PBEsol on rescaled r2SCAN geometries run on TiSi2 (Cmcm), F trapped at a vacancy of Ti, F next to 1 Si, host Si displaced off the lattice sites, including the vacancy's formation, F taken from HF with release of H2, removed Ti referred to the pure element (remark: not checked against measurements) finished: energy of solution ΔE_sol (ZPE not included) = 4.33 eV, solution energy including r2SCAN zero-point energy = 4.28 eV
RPBE on r2SCAN geometries run on Ti₅Si₃ (P6₃/mcm, no. 193), interstitial Ag (remark: not checked against measurements; it pushes an atom of Si off its site) finished: solution energy of Ag relative to bulk Ag = 2.36 eV
optB86b-vdW on r2SCAN geometries run on TaC (Fm-3m), interstitial Al (remark: not checked against measurements) finished: solution energy of Al relative to bulk Al = 8.01 eV
RPBE on rescaled r2SCAN geometries run on ZrB₂ (P6/mmm, no. 191), interstitial H, most stable site, H next to 1 B, H taken from H2 gas (remark: not checked against measurements) finished: energy of solution ΔE_sol (ZPE not included) = 1.52 eV, solution energy including r2SCAN zero-point energy = 1.66 eV
optB86b-vdW on r2SCAN geometries run on TiAl3 (I4/mmm), In on Ti's site, rich limits set by the pure elements or spontaneous vacancies, ignoring other compounds (remark: not checked against measurements) finished: solution energy of In under Ti-rich conditions, relative to bulk In = 3.00 eV, solution energy of In under Al-rich conditions, relative to bulk In = 1.39 eV
DD-PBE0 on r2SCAN geometries run on amorphous AlN with one added Ru atom, charge +2, Fermi level at mid-gap, mean over cells' lowest sites (remark: not checked against measurements; a learned potential made the glass) finished: insertion energy relative to an isolated Ru atom = -2.18 eV
r2SCAN on r2SCAN+rVV10 geometries run on trigonally bonded (sp²) a-BN, one H2 molecule, at one cell's lowest site, centred 2.88 Å from the nearest atom of the undisturbed glass, closest contact H to N 2.68 Å (remark: not checked against measurements; the glass is a bond-switching model; for the intact gas, which may also react with the glass) finished: E_sol (vs. free gas, < 0 if bound) = -0.01 eV
RPBE on r2SCAN geometries run on NiSi (Pnma), interstitial Mo (remark: not checked against measurements; it pushes an atom of Ni off its site) finished: solution energy of Mo relative to bulk Mo = 1.82 eV